DFT results

formula & space group & case & functional & result \\
\hline
TiV3O & P4/mmm & spin-orbit: if heavy & r²SCAN & r2SCAN logarithmically averaged phonon energy ħω_log, with the spin-orbit coupling correction if any 26.5 meV; clean-limit λL (r2SCAN, SOC-corrected where applicable) 59 nm; clean-limit coherence length (r2SCAN, with any SOC correction) 206 nm; r2SCAN pairing gap variation over the Fermi surface, with spin-orbit correction if any 202 %; λ × mean-squared phonon energy from r2SCAN (SOC correction included, if any) 473 meV² \\
RbCrN2 & Fd-3m & spin-orbit: if heavy & r²SCAN & r2SCAN logarithmically averaged phonon energy ħω_log, with the spin-orbit coupling correction if any 27.4 meV; clean-limit λL (r2SCAN, SOC-corrected where applicable) 72 nm; clean-limit coherence length (r2SCAN, with any SOC correction) 136 nm; r2SCAN pairing gap variation over the Fermi surface, with spin-orbit correction if any 32 %; λ × mean-squared phonon energy from r2SCAN (SOC correction included, if any) 1341 meV² \\
Sc3SeS2 & P-3m1 & spin-orbit: if heavy & r²SCAN & r2SCAN logarithmically averaged phonon energy ħω_log, with the spin-orbit coupling correction if any 15.3 meV; clean-limit London penetration depth 54 nm; clean-limit coherence length (r2SCAN, with any SOC correction) 59 nm; r2SCAN pairing gap variation over the Fermi surface, with spin-orbit correction if any 49 %; λ × mean-squared phonon energy from r2SCAN (SOC correction included, if any) 279 meV² \\
Li2CuAlSi2 & P-4m2 & spin-orbit: if heavy & r²SCAN & r2SCAN logarithmically averaged phonon energy ħω_log, with the spin-orbit coupling correction if any 21.6 meV; clean-limit λL (r2SCAN, SOC-corrected where applicable) 41 nm; clean-limit coherence length (r2SCAN, with any SOC correction) 7483 nm; λ × mean-squared phonon energy from r2SCAN (SOC correction included, if any) 291 meV² \\
BaNb3O6 & P-62m & spin-orbit: if heavy & r²SCAN & r2SCAN logarithmically averaged phonon energy ħω_log, with the spin-orbit coupling correction if any 30.3 meV; λ × mean-squared phonon energy from r2SCAN (SOC correction included, if any) 375 meV² \\
LiTi4N5 & I4/m & spin-orbit: if heavy & r²SCAN & r2SCAN logarithmically averaged phonon energy ħω_log, with the spin-orbit coupling correction if any 37.5 meV; clean-limit λL (r2SCAN, SOC-corrected where applicable) 53 nm; clean-limit coherence length (r2SCAN, with any SOC correction) 81 nm; r2SCAN pairing gap variation over the Fermi surface, with spin-orbit correction if any 62 %; λ × mean-squared phonon energy from r2SCAN (SOC correction included, if any) 1236 meV² \\
Zr8N9 & P-31m & spin-orbit: if heavy & r²SCAN & r2SCAN logarithmically averaged phonon energy ħω_log, with the spin-orbit coupling correction if any 33.4 meV; clean-limit λL (r2SCAN, SOC-corrected where applicable) 58 nm; clean-limit coherence length (r2SCAN, with any SOC correction) 80 nm; r2SCAN pairing gap variation over the Fermi surface, with spin-orbit correction if any 31 %; λ × mean-squared phonon energy from r2SCAN (SOC correction included, if any) 1102 meV² \\
Na5B6C6 & P-31m & spin-orbit: if heavy & r²SCAN & r2SCAN logarithmically averaged phonon energy ħω_log, with the spin-orbit coupling correction if any 57.4 meV; clean-limit λL (r2SCAN, SOC-corrected where applicable) 84 nm; clean-limit coherence length (r2SCAN, with any SOC correction) 6 nm; r2SCAN pairing gap variation over the Fermi surface, with spin-orbit correction if any 147 %; λ × mean-squared phonon energy from r2SCAN (SOC correction included, if any) 5188 meV² \\
CaB2 & P6/mmm & spin-orbit: if heavy & r²SCAN & r2SCAN logarithmically averaged phonon energy ħω_log, with the spin-orbit coupling correction if any 35.8 meV; clean-limit λL (r2SCAN, SOC-corrected where applicable) 63 nm; clean-limit coherence length (r2SCAN, with any SOC correction) 10 nm; r2SCAN pairing gap variation over the Fermi surface, with spin-orbit correction if any 247 %; λ × mean-squared phonon energy from r2SCAN (SOC correction included, if any) 1980 meV² \\
NbAl5 & P-62c & spin-orbit: if heavy & r²SCAN & r2SCAN logarithmically averaged phonon energy ħω_log, with the spin-orbit coupling correction if any 22.1 meV; clean-limit λL (r2SCAN, SOC-corrected where applicable) 78 nm; clean-limit coherence length (r2SCAN, with any SOC correction) 15 nm; r2SCAN pairing gap variation over the Fermi surface, with spin-orbit correction if any 23 %; λ × mean-squared phonon energy from r2SCAN (SOC correction included, if any) 686 meV²; depairing current density Jd of the defect-free crystal 113 MA/cm² \\
Rb3Ag & C2/m & spin-orbit: if heavy & r²SCAN & r2SCAN logarithmically averaged phonon energy ħω_log, with the spin-orbit coupling correction if any 3.5 meV; λep⟨(ħω)²⟩ 5 meV² \\
In2GaS4 & Fd-3m & spin-orbit: if heavy & r²SCAN & r2SCAN logarithmically averaged phonon energy ħω_log, with the spin-orbit coupling correction if any 14.9 meV; clean-limit λL (r2SCAN, SOC-corrected where applicable) 67 nm; clean-limit coherence length (r2SCAN, with any SOC correction) 120 nm; r2SCAN pairing gap variation over the Fermi surface, with spin-orbit correction if any 27 %; λ × mean-squared phonon energy from r2SCAN (SOC correction included, if any) 321 meV² \\
Ba2AgO4 & I4/mmm & spin-orbit: if heavy & r²SCAN & r2SCAN logarithmically averaged phonon energy ħω_log, with the spin-orbit coupling correction if any 41.8 meV; λ × mean-squared phonon energy from r2SCAN (SOC correction included, if any) 516 meV² \\
Pd3H2 & R-3c & spin-orbit: if heavy & r²SCAN & r2SCAN logarithmically averaged phonon energy ħω_log, with the spin-orbit coupling correction if any 24.9 meV; clean-limit λL (r2SCAN, SOC-corrected where applicable) 41 nm; clean-limit coherence length (r2SCAN, with any SOC correction) 1305 nm; λ × mean-squared phonon energy from r2SCAN (SOC correction included, if any) 940 meV² \\
InTi3N2 & P63/mmc & spin-orbit: if heavy & r²SCAN & r2SCAN logarithmically averaged phonon energy ħω_log, with the spin-orbit coupling correction if any 32.6 meV; clean-limit λL (r2SCAN, SOC-corrected where applicable) 90 nm; clean-limit coherence length (r2SCAN, with any SOC correction) 29 nm; r2SCAN pairing gap variation over the Fermi surface, with spin-orbit correction if any 46 %; λ × mean-squared phonon energy from r2SCAN (SOC correction included, if any) 1093 meV²; depairing current density Jd of the defect-free crystal 43 MA/cm² \\
MgNb6In2 & I4/mmm & spin-orbit: if heavy & r²SCAN & r2SCAN logarithmically averaged phonon energy ħω_log, with the spin-orbit coupling correction if any 11.7 meV; clean-limit λL (r2SCAN, SOC-corrected where applicable) 62 nm; clean-limit coherence length (r2SCAN, with any SOC correction) 60 nm; r2SCAN pairing gap variation over the Fermi surface, with spin-orbit correction if any 36 %; λ × mean-squared phonon energy from r2SCAN (SOC correction included, if any) 211 meV² \\
Mg3B4 & R-3m & spin-orbit: if heavy & r²SCAN & r2SCAN logarithmically averaged phonon energy ħω_log, with the spin-orbit coupling correction if any 58.3 meV; clean-limit λL (r2SCAN, SOC-corrected where applicable) 51 nm; clean-limit coherence length (r2SCAN, with any SOC correction) 155 nm; r2SCAN pairing gap variation over the Fermi surface, with spin-orbit correction if any 319 %; λ × mean-squared phonon energy from r2SCAN (SOC correction included, if any) 2181 meV² \\
Pd2BeSi & P21 & spin-orbit: if heavy & r²SCAN & r2SCAN logarithmically averaged phonon energy ħω_log, with the spin-orbit coupling correction if any 22.6 meV; λ × mean-squared phonon energy from r2SCAN (SOC correction included, if any) 236 meV² \\
La5Pd4S & Immm & spin-orbit: if heavy & r²SCAN & r2SCAN logarithmically averaged phonon energy ħω_log, with the spin-orbit coupling correction if any 8.9 meV; clean-limit λL (r2SCAN, SOC-corrected where applicable) 78 nm; clean-limit coherence length (r2SCAN, with any SOC correction) 203 nm; r2SCAN pairing gap variation over the Fermi surface, with spin-orbit correction if any 29 %; λ × mean-squared phonon energy from r2SCAN (SOC correction included, if any) 72 meV² \\
CoNiP6 & C2/m & spin-orbit: if heavy & r²SCAN & r2SCAN logarithmically averaged phonon energy ħω_log, with the spin-orbit coupling correction if any 33.9 meV; clean-limit λL (r2SCAN, SOC-corrected where applicable) 92 nm; clean-limit coherence length (r2SCAN, with any SOC correction) 108 nm; r2SCAN pairing gap variation over the Fermi surface, with spin-orbit correction if any 61 %; λ × mean-squared phonon energy from r2SCAN (SOC correction included, if any) 719 meV² \\
Fe4RuSi5 & R-3m & spin-orbit: if heavy & r²SCAN & r2SCAN logarithmically averaged phonon energy ħω_log, with the spin-orbit coupling correction if any 17.8 meV; λ × mean-squared phonon energy from r2SCAN (SOC correction included, if any) 43 meV² \\
TiTc2Si & Fm-3m & spin-orbit: if heavy & r²SCAN & r2SCAN logarithmically averaged phonon energy ħω_log, with the spin-orbit coupling correction if any 19.8 meV; clean-limit λL (r2SCAN, SOC-corrected where applicable) 46 nm; clean-limit coherence length (r2SCAN, with any SOC correction) 61 nm; r2SCAN pairing gap variation over the Fermi surface, with spin-orbit correction if any 31 %; λ × mean-squared phonon energy from r2SCAN (SOC correction included, if any) 347 meV² \\
ScZr2 & P6/mmm & spin-orbit: if heavy & r²SCAN & r2SCAN logarithmically averaged phonon energy ħω_log, with the spin-orbit coupling correction if any 13.9 meV; clean-limit λL (r2SCAN, SOC-corrected where applicable) 68 nm; clean-limit coherence length (r2SCAN, with any SOC correction) 33 nm; r2SCAN pairing gap variation over the Fermi surface, with spin-orbit correction if any 95 %; λ × mean-squared phonon energy from r2SCAN (SOC correction included, if any) 206 meV² \\
LiMg5B10C2 & Amm2 & spin-orbit: if heavy & r²SCAN & r2SCAN logarithmically averaged phonon energy ħω_log, with the spin-orbit coupling correction if any 67.4 meV; clean-limit λL (r2SCAN, SOC-corrected where applicable) 46 nm; clean-limit coherence length (r2SCAN, with any SOC correction) 659 nm; r2SCAN pairing gap variation over the Fermi surface, with spin-orbit correction if any 172 %; λ × mean-squared phonon energy from r2SCAN (SOC correction included, if any) 2320 meV² \\